Simulation summary

Formula	System	Theory	Remark	Binding-energy shift of the Sn 3d photoemission peak from its position in the defect-free material [eV]
rutile tin dioxide	(Sb_Sn–V_O) defect complex, charge +1, atom: Sn with 5 O at 2.00 to 2.07 Å, 2.2 Å from the defect	PBEsol ΔSCF on r2SCAN geometries	such values missed their lab check, which had only other elements	0.52